Bi3Se2S2 (space group C2/m, monoclinic)
functional: PBEsol
volume per atom: 29.3 Å^3/atom

Mg7WO8(O2)4 (space group P1)
functional: r2SCAN
volume per atom: 10.0 Å^3/atom